Calculated properties

r²SCAN predicts that Hf4SrO9 [I-4] has a density of 9.18 g/cm³, an energy above competing phases of 131 meV/atom and a cohesive energy of 7.39 eV/atom.